{"formula": "tetragonal Ga2AgLiS4", "sg": "I-42m, no. 121", "case": "zinc atom occupying a gallium lattice site (Zn_Ga), 1 of 8 replaced", "xc": "DFT-HSE06", "remark": "doubtful", "total spin magnetic moment of the cell [Bohr magnetons]": 1}
{"formula": "(10-11)-oriented rhombohedral In4PdPt2 surface", "sg": "R-3m, no. 166", "case": "7.2 Å thick film", "xc": "DFT-r2SCAN", "workfunction [eV]": 4.3}